Calculated properties

LDA run on monoclinic GaIn₂N₃ (space group Cm, No. 8) finished: calculated minimum vertical band gap = 0.231 eV